HSE06 on r²SCAN geometries run on amorphous InGaZnO4, O atom (neighbours Zn at 1.90 Å (which has 3 O), In at 2.08 Å (5 O), In at 2.12 Å (6 O); 2.55 Å from the defect) at interstitial H (charge 0; as H on metal; nearest metals Zn at 1.7 Å, Zn at 2.0 Å, Ga at 2.7 Å, Zn at 2.9 Å and In at 3.2 Å) (remark: a learned potential made the glass; this form is never the stable one in HSE06) finished: isotropic component of the ¹⁷O hyperfine tensor = -19.0 MHz, ¹⁷O hyperfine principal value (smallest in magnitude) = -1.3 MHz, ¹⁷O hyperfine tensor eigenvalue of second-largest magnitude = -1.4 MHz, ¹⁷O hyperfine coupling Azz (largest-magnitude principal value) = -54.3 MHz